DFT results

formula	space group	case	functional	remark	interaction energy of the pair (negative for attraction) [eV]
V9Zn2Si16	C2	middle pair	BEEF-vdW	doubtful: it includes the strain energy of another functional's geometry	0.136
Mg8C8GeN15	P1	middle pair	PET-OMat-S (machine-learned potential)	-	-2.304